Calculated properties

EDIP (force field) predicts that lonsdaleite silicon (+1.5% biaxial strain in the (0001) plane) has an energy relative to the unstrained cell of 6.142 meV/atom and a mean in-plane stress, positive in tension of 3.229 GPa.